First-principles data

With HSE, we obtain for tetragonal Sc3IrRuTl (space group #139) a theoretical VBM–CBM gap of 0.00 eV.
With optB88-vdW, we obtain for Ag3InGa2Te6 (space group C2) a theoretical VBM–CBM gap of 0.00 eV.
Calculations on tetragonal TaMo5 (space group #123) with WC yield a theoretical VBM–CBM gap of 0.00 eV.
Calculations on hexagonal Ag4Pt2GaGe (space group #187) with HSE yield a theoretical VBM–CBM gap of 0.00 eV.
With HSE, we obtain for tetragonal lead metatantalate (space group #123) a theoretical VBM–CBM gap of 3.35 eV.
Calculations on hexagonal TiGaB (space group #187) (under biaxial strain of -0.5% in the (0001) plane) with OFR2 yield a theoretical VBM–CBM gap of 0.00 eV.
With DFT-LDA, we obtain for rhombohedral PrYO2 (space group #166) a theoretical VBM–CBM gap of 0.00 eV.
With r²SCAN, we obtain for orthorhombic Rb2AgF3 (space group #71) a theoretical VBM–CBM gap of 2.67 eV.